crystal & space group & system & functional & remark & result \\
\hline
α-cristobalite SiO2(101) with 4.9 single silanols per nm² & - & band of the Si-O stretch of OH bonded to Si and Sn (one mode per cell) at the reacting site after the step Sn-O-H* + HfCl4 → Sn-O-HfCl3* + HCl (earlier: SnCl4 binds at O-H and loses Cl as HCl, then H2O replaces the grafted group's Cl with OH, releasing HCl (three times)), 1.6 nm² cell & rev-vdW-DF2 & such values missed their lab check in r2SCAN+rVV10; the product may have lower forms; less sure, as it couples to atoms that were held & harmonic frequency 776 cm-1 \\
zinc-blende GaP & F$\bar{4}$3m & point defect Si$_\text{Ga}$, charge +1, Td symmetry, local vibrational mode: the only one, 3-fold degenerate & r²SCAN & - & harmonic vibrational frequency 456 cm-1; harmonic frequency calculated in the 64-atom host supercell with one k-point 460 cm-1; wavenumber ν̃ in the harmonic approximation (Si-30 replacing Si-28 on the defect's Si site) 448 cm-1 \\
otherwise hydrogen-saturated 2×1 silicon (001) surface & - & band of the twist of GeH2 bonded to Ge and Si (mixed with the wag of GeH2 bonded to Ge and Si; one mode per cell) at the reacting site after the step Ge2H6(g) → Ge2H5* + H* (at the two atoms of one dimer (bare Si and bare Si)), 2.4 nm² cell & PBEsol & the product may have lower forms & harmonic frequency 614 cm-1 \\
zircon (ZrSiO$_4$) & - & Vac$_\text{Zr}$–H$_\text{i}$ complex, charge -3, C1 symmetry, local vibrational mode: the only one, mainly a stretch of O-H & PBEsol at r2SCAN's lattice & - & harmonic vibrational frequency 3339 cm-1 \\